DFT results

Task: estimate the r2SCAN meta-GGA result for an Ag2GaBS4(1 1 0) slab (space group I-4, No. 82) (S-terminated, with AgGa beneath and, on the other side, S-terminated, with AgB beneath).
Answer: average surface energy 0.38 J m⁻² and average of the principal surface stresses (mean of both faces, tension positive) 0.8 N/m

Q: What does r2SCAN meta-GGA give for a WBe12(1 0 1) slab (space group I4/mmm, No. 139) (terminated by a half layer of Be, with Be and 4 Be beneath and, on the other side, terminated by a half layer of Be, with WBe4 beneath)?
A: The average surface energy is 2.50 J m⁻² and the average of the principal surface stresses (mean of both faces, tension positive) is 1.8 N/m.

Q: What does r2SCAN meta-GGA give for a La2CuSbS6(1 1 -1) slab (space group P2_1/c, No. 14) (S-terminated, with Cu2Sb2 beneath and, on the other side, terminated by 3 S, with La beneath)?
A: The average surface energy is 0.46 J m⁻² and the average of the principal surface stresses (mean of both faces, tension positive) is 0.9 N/m.

Q: What does r2SCAN meta-GGA give for a Fe3NiAl4(0 0 1) slab (space group P4/mmm, No. 123) (Fe-terminated, with Al, Fe, Al and Ni beneath and, on the other side, Al-terminated, with Fe, Al and Ni beneath)?
A: The average surface energy is 2.47 J m⁻² and the average of the principal surface stresses (mean of both faces, tension positive) is 0.3 N/m.

Task: estimate the r2SCAN+rVV10 result for the (001) surface of Ba4As2Te (space group I41/amd) (ending in half a plane of Te over 2 Ba).
Answer: average surface energy 0.50 J m⁻², energy of occupied surface states above the valence band maximum 0.12 eV, unoccupied surface-state depth (Ec − Ess) 0.39 eV and average of the principal surface stresses (mean of both faces, tension positive) 0.4 N/m

Task: estimate the r2SCAN meta-GGA result for a Zr3AlC(0 0 1) slab (space group Cmcm, No. 63) (ZrAl-terminated, with Zr beneath and, on the other side, Zr-terminated, with C beneath).
Answer: average surface energy 1.95 J m⁻² and average of the principal surface stresses (mean of both faces, tension positive) 2.5 N/m

Q: What does r2SCAN meta-GGA give for the (100) surface of ZrCu5 (space group F-43m) (ending in Cu over 2 Cu and, on the other side, ending in 2 Cu over Zr)?
A: The average surface energy is 1.81 J m⁻² and the average of the principal surface stresses (mean of both faces, tension positive) is 1.7 N/m.

Task: estimate the r2SCAN meta-GGA result for a ZrRh4Zn2Ga(1 0 1) slab (space group P4/mmm, No. 123) (Rh-terminated, with 2 Zn beneath and, on the other side, Rh-terminated, with ZrGa beneath).
Answer: average surface energy 2.35 J m⁻² and average of the principal surface stresses (mean of both faces, tension positive) 2.2 N/m